Calculated properties

## Rh2SiSe5 in Pbam
r²SCAN+rVV10 results
enthalpy of formation: -0.57 eV atom⁻¹

## BaFe4As4 in P4/mmm, no. 123
GGA-PBEsol results
calculated density: 6.61 g/cm^3
E_hull (compound itself excluded from the hull): 156 meV/atom
DOS at EF: 0.65 per eV per atom

## FeTa3N6 in Ia-3
r²SCAN+rVV10 results
site magnetic moment (max.): 3.75 μ_B
saturation magnetic polarisation Js: 0.00 T
energy of the lowest non-ferromagnetic order relative to the ferromagnetic state: -55 meV per magnetic atom

## BaAlRhO4 in Pmmn
r²SCAN results
net magnetization: 0.00 Bohr magnetons per atom